## amorphous InGaZnO4 of low density (4.75 g/cm³), O atom (neighbours Zn at 1.99 Å (which has 3 O), Zn at 2.05 Å (3 O), In at 2.16 Å (5 O), In at 2.17 Å (5 O); 2.8 Å from the defect) at an O vacancy (charge 0; the missing O was bonded to 1 In and 3 Zn; nearest metals Zn at 1.6 Å, In at 1.6 Å, Zn at 2.3 Å, Zn at 3.0 Å and Zn at 3.1 Å), 1 eV broadening, energy scale calibrated to ZnO's measured peak
r2SCAN with a full core hole results
remark: such values missed their lab check; a learned potential made the glass; includes a lasting rearrangement of the glass
onset energy of the oxygen K-edge NEXAFS spectrum at the 0.25 Mb level: 531.86 eV
O K-edge XAS centroid (528–548 eV): 538.35 eV
O K-edge NEXAFS peak position (1st of 3): 533.1 eV
hν at the 2nd of 3 O K-edge absorption maxima: 536.1 eV
O K-edge XANES peak position (peak 3 of 3): 540.1 eV